First-principles data

Calculations on thortveitite-type dicalcium diarsenate with PBE0 yield an electronic permittivity of 2.75, a lowest optical vibration at Γ of -21 cm⁻¹ and a highest vibration at Γ, with the longitudinal shift of 1011 cm⁻¹.